Crystal  Symmetry  System  Theory  Calculated band gap [eV]
Mn2FeNi  Pmm2  at 6 GPa  LAK  0.0